Simulation summary

Mg2ScSn (space group P4/mmm, tetragonal), P = 2 GPa by BEEF-vdW -> volume 21.3 Å³/atom
Cd4ZnS3Se2 (space group Imm2, orthorhombic) by DFT (r2SCAN) -> volume 25.3 Å³/atom
RbLi2InBr6 (space group R-3, rhombohedral) by PET-MAD-S 1.6 (machine-learned potential) -> volume 32.8 Å³/atom
K2Ag2ThS4 (space group C2/m), +1.6% uniaxial strain along [100] by SevenNet-0 (machine-learned potential) -> volume 26.0 Å³/atom
Re2NiSn3 (space group Cmmm, orthorhombic) by SevenNet-0 (machine-learned potential) -> volume 20.0 Å³/atom
Mo3Ag (space group Immm, orthorhombic) by DFT (PBEsol) -> volume 15.7 Å³/atom
AgCd2GaSe4 (space group I-42m, tetragonal) by PET-OMat-S+D3(BJ) (machine-learned potential) -> volume 26.7 Å³/atom
ScRhCuAl (space group F-43m, cubic) by LAK -> volume 15.4 Å³/atom
LaCoAl5 (space group P4/mmm), at 3 GPa by DFT (PBEsol) -> volume 17.6 Å³/atom
CoNiTe2O2 (space group P4mm, tetragonal) by DFT (PBEsol) -> volume 17.3 Å³/atom
AuAgSe4 (space group P2/c, monoclinic) by vdW-DF3-opt2 -> volume 23.0 Å³/atom
CdSiF6 (space group Fm-3m, cubic) by SevenNet-0 (machine-learned potential) -> volume 15.5 Å³/atom
BaSrSn2N4 (space group I-4, tetragonal) by rev-vdW-DF2 -> volume 18.2 Å³/atom
BaSr2ZrAl2O9 (space group P-3m1, trigonal), (0001) plane strained biaxially by -0.5% by PET-OMat-S (machine-learned potential) -> volume 12.6 Å³/atom
Ni2Al (space group I4/mmm, tetragonal) by BLYP -> volume 12.1 Å³/atom
CdBe3S3Se (space group Pmm2, orthorhombic), -1.5% strain applied along the [100] axis by DFT (PBEsol) -> volume 17.0 Å³/atom
KCdSbI5Br (space group P1, triclinic) by hybrid DFT (HSE06) -> volume 44.0 Å³/atom
Y3AlN4 (space group R3m, rhombohedral) by MS-PBEl -> volume 16.4 Å³/atom
InSn (space group P4/mmm, tetragonal) by optB88-vdW -> volume 28.0 Å³/atom
Rh3P2 (space group P-4m2, tetragonal) by DFT (r2SCAN) -> volume 13.9 Å³/atom
SrInO3 (space group Pm-3m, cubic) by hybrid DFT (HSE06) -> volume 14.0 Å³/atom
NaLiCdSnS3Se (space group P1) by PET-OMat-S+D3(BJ) (machine-learned potential) -> volume 24.9 Å³/atom
GeSi5 (space group P3m1), at 0.5 GPa by DFT (r2SCAN) -> volume 20.4 Å³/atom
Rb2AuF (space group R-3m, rhombohedral) by DFT (r2SCAN) -> volume 30.3 Å³/atom